Calculated properties

## LaTi2Ga4 [I4/mmm]
r2SCAN results
lattice parameter a: 6.902 Å
unit cell dimension c: 5.473 Å
D_calc: 6.542 g/cc
average distance from each atom to its closest neighbor: 2.743 Å
minimum atomic pair distance r_min: 2.688 Å

## Sc2Pd2Sn [P4/mbm], Sb substituting for Sn, 1 in 6
r2SCAN results
lattice parameter a: 7.473 Å
unit cell dimension c: 3.400 Å
average bond length at the dopant site (14 nearest neighbors): 3.197 Å
ΔV_atom/V_atom: 0.047 %